With r²SCAN, we obtain for tetragonal AcScO2S (#99) a heat of formation of -3.37 eV atom⁻¹.
With r2SCAN+rVV10, we obtain for monoclinic Cs3YU2Te6 (#12) a heat of formation of -1.40 eV atom⁻¹.
Calculations on orthorhombic C6H6N4Ni (#60) with r2SCAN+rVV10 yield a heat of formation of -0.03 eV atom⁻¹.
Calculations on CaYPtZn (Amm2) with r²SCAN yield a heat of formation of -0.78 eV atom⁻¹.
With r2SCAN+rVV10, we obtain for monoclinic Na2ThSnSe4 (#10) a heat of formation of -1.41 eV atom⁻¹.
With r²SCAN, we obtain for hexagonal TiCoGa (#189) a heat of formation of -0.47 eV atom⁻¹.
With r²SCAN, we obtain for orthorhombic ordered Ba0.5Ca0.5Ga2 (#71) a heat of formation of -0.54 eV atom⁻¹.
With r²SCAN, we obtain for Zr2Mn5AlB2 (P4/mbm) a heat of formation of -0.35 eV atom⁻¹.
Calculations on triclinic C6H5Cl3KNO5Ru (#2) with r2SCAN+rVV10 yield a heat of formation of -0.68 eV atom⁻¹.
With r²SCAN, we obtain for Ca8Mg2Ir (C2/m) a heat of formation of -0.10 eV atom⁻¹.
Calculations on K2Zn2AsP (P-6m2) with r2SCAN+rVV10 yield a heat of formation of -0.58 eV atom⁻¹.
Calculations on tetragonal La2Pt4GaSi3 (#115) with r²SCAN yield a heat of formation of -1.17 eV atom⁻¹.
With r²SCAN, we obtain for trigonal Au4In3Sb3 (#156) a heat of formation of -0.12 eV atom⁻¹.
With r²SCAN, we obtain for monoclinic LaNi2Sb2 (#12) a heat of formation of -0.71 eV atom⁻¹.
Calculations on HoAuPb (F-43m) with r²SCAN yield a heat of formation of -0.82 eV atom⁻¹.
With r2SCAN+rVV10, we obtain for triclinic SnS (#2) a heat of formation of -0.51 eV atom⁻¹. Experimentally, SnS (Pnma) has a formation enthalpy of -100.4 kJ/mol (298 K, marked uncertain).